First-principles data

## BaSbAsO<sub>6</sub> (P312)
WC results
computed direct gap E<sub>g</sub>,dir: 3.493 eV

## Mg<sub>2</sub>CdZnO<sub>4</sub> (P-4m2), under 6 GPa pressure
SCAN0 results
computed direct gap E<sub>g</sub>,dir: 3.979 eV

## Sc<sub>2</sub>SiGeTe<sub>6</sub> (R3)
DD-RSH-CAM results
computed direct gap E<sub>g</sub>,dir: 1.726 eV

## Ga<sub>4</sub>P<sub>3</sub>Sb (I-42m), with the lattice vectors of In<sub>4</sub>P<sub>3</sub>Sb
HISS results
computed direct gap E<sub>g</sub>,dir: 0.475 eV